Calculated properties

We ran r²SCAN+U on Mn2TiTcO6 [R3] and found that its formation energy is -2.35 eV/atom. When ScPt₂In [Fm3̄m, #225] is calculated with r²SCAN, the formation energy is -1.01 eV/atom. When Tl3ReO5 [R-3] is calculated with r²SCAN, the formation energy is -1.23 eV/atom. We ran r²SCAN+rVV10 on GeAs4Te4 [P-3m1] and found that its formation energy is 0.04 eV/atom. When Fe₂MoGa [Fm3̄m, #225] is calculated with r²SCAN, the formation energy is -0.01 eV/atom. We ran PBE on Cr5Si3B [P63/mcm] (no spin) and found that its formation energy is -0.33 eV/atom. When Nd₄O₄BrCl₃ [P4mm, #99] is calculated with PBE, the formation energy is -2.97 eV/atom. When ReB [P6̄m2, #187] is calculated with r²SCAN, the formation energy is -0.32 eV/atom. We ran r²SCAN on Si5P4H10 [P1] and found that its formation energy is -0.05 eV/atom. We ran PBE on La₃TlN [Pm3̄m, #221] and found that its formation energy is -0.82 eV/atom. We ran r²SCAN on Ba₃SrCuO₅ [Cmcm, #63] and found that its formation energy is -2.42 eV/atom. When TaRuAs [F4̄3m, #216] is calculated with PBE, the formation energy is -0.41 eV/atom. We ran r²SCAN on FeNiSi2 [Fm-3m] (no spin) and found that its formation energy is -0.12 eV/atom. When Ti3Cu2Si3 [Cmcm] is calculated with PBE, the formation energy is -0.57 eV/atom. We ran r²SCAN on Pb3HgBr6 [P21/m] and found that its formation energy is -0.93 eV/atom. When K2SO4 [C2/m] is calculated with PBE, the formation energy is -1.84 eV/atom. When K2SO4 (arcanite, Pnma) is measured, the formation enthalpy is -1437.8 kJ/mol (298 K).